optB88-vdW//r2SCAN+rVV10 gives the reaction Hf(NMe2)4 → C8H23HfN4* + H* (by C-H scission; Hf(NMe2)4 = tetrakis(dimethylamido)hafnium) at a full inhibitor layer of ethanol (bound by EtOH → C2H5O* + ½ H2; 5.7 per nm²), less one molecule per cell, on clean Ru(0001) (cell footprint 1.57 nm²) (remark: not checked against measurements; an unconfirmed saddle; the inhibitors move aside, over an unknown barrier) an apparent barrier (transition state vs. separated reactants) of 0.04 eV, a barrier height measured from the adsorbed state of 0.70 eV and a change in transition-state energy due to the inhibitor (inhibited − uninhibited, most favorable site on each) of 2.77 eV.

rev-vdW-DF2//r2SCAN+rVV10 predicts that the reaction Mo(CO)6 → Mo(CO)5* + CO* at a full inhibitor layer of (dimethylamino)trimethylsilane (bound by SiMe3(NMe2) → SiC5H14N* + ½ H2; 2.0 per nm²), less one molecule per cell, on clean Mo(110) (cell footprint 1.54 nm²) (remark: not checked against measurements; from a constrained structure, not a true saddle) has an apparent barrier (transition state vs. separated reactants) of -5.36 eV and a change in transition-state energy due to the inhibitor (inhibited − uninhibited, most favorable site on each) of -0.74 eV.

HSE06-D3(BJ)//r2SCAN+rVV10 gives the reaction O-[C5H15N2Si]* + MoO2Cl2 → O-MoO2Cl* + [C5H15N2Si]Cl at a full inhibitor layer of tris(dimethylamino)(methyl)silane (bound by SiMe(NMe2)3 + H* → SiC5H15N2* + C2H7N; 1.8 per nm²), less one molecule per cell, on amorphous Al₂O₃ surface with an OH density of 7.2 nm⁻² (cell footprint 1.11 nm²) (remark: not checked against measurements; an unconfirmed saddle; one patch of a glass that a learned potential made; the slab has a lower form) an apparent barrier (transition state vs. separated reactants) of -0.43 eV and a barrier height measured from the adsorbed state of 1.11 eV.

r2SCAN+rVV10 predicts that the reaction Mo(NMe2)4 → C8H23MoN4* + H* (by C-H scission; Mo(NMe2)4 = tetrakis(dimethylamido)molybdenum) at a full inhibitor layer of butanethiol (bound by BuSH → C4H9* + S* + ½ H2; 2.7 per nm²) on bare W(110) (1.48 nm² cell) (remark: not checked against measurements) has an apparent barrier (transition state vs. separated reactants) of 0.36 eV, a barrier height measured from the adsorbed state of 1.33 eV, a change in transition-state energy due to the inhibitor (inhibited − uninhibited, most favorable site on each) of 4.75 eV and an energy of the adsorbed products relative to the separated reactants of -0.53 eV.

r2SCAN+rVV10 predicts that the reaction O-[C4H12NSi]* + WCl5 → O-WCl4* + [C4H12NSi]Cl at a full inhibitor layer of bis(dimethylamino)dimethylsilane (bound by SiMe2(NMe2)2 + H* → SiC4H12N* + C2H7N; 2.1 per nm²) on amorphous SiO₂ surface with an OH density of 4.1 nm⁻² (cell footprint 1.45 nm²) (remark: not checked against measurements; one patch of a glass that a learned potential made; the slab has a lower form) has an apparent barrier (transition state vs. separated reactants) of 1.86 eV, a barrier height measured from the adsorbed state of 2.97 eV, an energy of the adsorbed products relative to the separated reactants of 0.22 eV and a reaction energy between isolated reactants and isolated products of 0.21 eV.

r2SCAN+rVV10 gives the reaction [C5H7O2]* + Hf(OiPr)4 → OiPr* + [C5H7O2]Hf(OiPr)3* (Hf(OiPr)4 = tetraisopropoxohafnium) at a full inhibitor layer of acetylacetone (enol) (bound by Hacac → C5H7O2* + ½ H2; 2.7 per nm²) on clean Cu(111) (cell footprint 1.48 nm²) (remark: not checked against measurements; an unconfirmed saddle) an apparent barrier (transition state vs. separated reactants) of -0.24 eV and a barrier height measured from the adsorbed state of 0.76 eV.

r2SCAN+rVV10 gives the reaction O-H* + HfCp2Cl2 → O-Hf(C5H5)Cl2* + CpH (HfCp2Cl2 = dichlorobis(cyclopentadienyl)hafnium) at a full inhibitor layer of (dimethylamino)trimethylsilane (bound by SiMe3(NMe2) + H* → SiC3H9* + C2H7N; 2.5 per nm²) on amorphous HfO₂ surface with an OH density of 6.7 nm⁻² (cell footprint 1.19 nm²) (remark: not checked against measurements; from a constrained structure, not a true saddle; one patch of a glass that a learned potential made) an apparent barrier (transition state vs. separated reactants) of 2.03 eV, a barrier height measured from the adsorbed state of 2.82 eV and a change in transition-state energy due to the inhibitor (inhibited − uninhibited, most favorable site on each) of 2.73 eV.

ωB97M-V//r2SCAN+rVV10 predicts that the reaction N-H* + HfCl4 → N-HfCl3* + HCl at a full inhibitor layer of dichlorodimethylsilane (bound by SiMe2Cl2 + H* → SiC2H6Cl* + HCl; 2.6 per nm²) on amorphous Si3N4 with 4.3 NH2 and 4.3 NH per nm² (1.16 nm² cell) (remark: not checked against measurements; its edge-sharing tetrahedra may be unusually reactive; one patch of a glass that a learned potential made; the slab has a lower form) has an apparent barrier (transition state vs. separated reactants) of 0.54 eV, a barrier height measured from the adsorbed state of 1.33 eV, a change in transition-state energy due to the inhibitor (inhibited − uninhibited, most favorable site on each) of 1.87 eV, an energy of the adsorbed products relative to the separated reactants of -0.36 eV and a reaction energy between isolated reactants and isolated products of -0.03 eV.

r2SCAN+rVV10 gives the reaction [C2H5O]* + MoCl5 → Cl* + [C2H5O]MoCl4 at a full inhibitor layer of ethanol (bound by EtOH + OH* → C2H5O* + H2O; 3.4 per nm²), less one molecule per cell, on amorphous MoO₃ with 4.1 OH/nm² (model of the native oxide on Mo) (cell footprint 1.46 nm²) (remark: not checked against measurements; one patch of a glass that a learned potential made) an apparent barrier (transition state vs. separated reactants) of -0.73 eV, a barrier height measured from the adsorbed state of 0.89 eV and a reaction energy between isolated reactants and isolated products of -0.27 eV.

r2SCAN+rVV10 gives the reaction Ru(tmm)(CO)3 → Ru(tmm)(CO)2* + CO* (Ru(tmm)(CO)3 = tricarbonyl(trimethylenemethane)ruthenium) at a full inhibitor layer of ethanethiol (bound by EtSH → C2H5S* + ½ H2; 5.0 per nm²), less one molecule per cell, on clean TiN(100) (cell footprint 1.78 nm²) (remark: not checked against measurements; a higher saddle may lie on the way; from a constrained structure, not a true saddle) an apparent barrier (transition state vs. separated reactants) of 1.30 eV, a barrier height measured from the adsorbed state of 2.36 eV and a change in transition-state energy due to the inhibitor (inhibited − uninhibited, most favorable site on each) of 2.07 eV.

r2SCAN+rVV10 predicts that the reaction Ti-O + HF → Ti-F + H-O of one molecule with one Ti-O bond in TiO₂ in the amorphous state (lowest obtained in a survey of bonds of the same type) (remark: barely checked against measurements; a learned potential made the glass; probably about 0.2 eV too low, to judge by coupled cluster on molecules; the search is unsure in glasses with a metal; the molecule may have easier ways to react; the attacked bond doesn't fully break; the energy may include a settling of the glass) has a TS energy (relative to the isolated molecule and bare glass) of -0.21 eV.